Computed values

Ag2In2SeS3 [C2] by PBEsol -> volume per atom 25 Å3/atom